Simulation summary

- Ga dangling bond back-bonded to three N atoms near the interface of SiO2 on the polar faces of Al0.25Ga0.75N, 0.6 Å into the Al0.25Ga0.75N from interface 1, the metal face, (0001), of Al0.25Ga0.75N against SiO2, total charge 0, reaction: among the atoms of Ga-H + H2O, a step that breaks Ga-H, Ga-O and O-H and forms Al-O, Ga-O and H-H: DFT-HSE06 (remark: one path at one site in one model; may include a change elsewhere in the stack; not checked against measurements) initial state (IS) energy with the noninteracting neutral passivated defect and H2O gas molecule as the reference -1.37 eV, FS energy vs. lone neutral passivated center and H2O(g) -0.33 eV
- SiO2 on Si(001) (model 3), Si dangling bond (backed by three Si, a centre of the Pb family) near the interface, 0.9 Å into the Si from interface 1, total charge 0, reaction: Si-H + H2O → Si-OH + H2: DFT-HSE06 (remark: one path at one site in one model; the reactants have a lower arrangement; not checked against measurements) initial state (IS) energy with the noninteracting neutral passivated defect and H2O gas molecule as the reference 0.28 eV